First-principles data

initially bare Al(111), after adsorbing 14.5 F per nm², reaction F(g) → F(surface), 0.83 nm² cell
functional: rev-vdW-DF2//r²SCAN+rVV10
remark: r2SCAN+rVV10 missed its lab check; a rebuilt layer, which a real surface needn't reach
mean ΔE_rxn from zero up to this coverage: -5.68 eV

hydroxylated monoclinic HfO2 (001) slab, 7.6 bridging OH per nm², 5.7 OH per nm² replaced by Cl, reaction OH(surface) + HCl(g) → Cl(surface) + H2O(g), in-plane supercell area: 1.05 nm2
functional: RPBE//r²SCAN+rVV10
remark: not checked against measurements
mean ΔE_rxn from zero up to this coverage: 0.06 eV
ΔE_r averaged over the coverage interval starting at 3.8 nm⁻² and ending at this coverage: 0.30 eV

Si(110)-H surface with 1.6 nm⁻² of additional adsorbed H on top of one H per top Si atom, reaction 1/2 H2(g) → H(surface), in-plane supercell area: 1.25 nm2
functional: r²SCAN+rVV10
remark: this method missed its lab check on metals; a rebuilt layer, which a real surface needn't reach
mean ΔE_rxn from zero up to this coverage: 0.20 eV

Cu(111) surface carrying 4.6 adsorbed fluorine atoms per nm², with no termination before adsorption, reaction F(g) → F(surface), in-plane supercell area: 0.66 nm2
functional: rev-vdW-DF2//r²SCAN+rVV10
remark: r2SCAN+rVV10 missed its lab check
mean ΔE_rxn from zero up to this coverage: -3.98 eV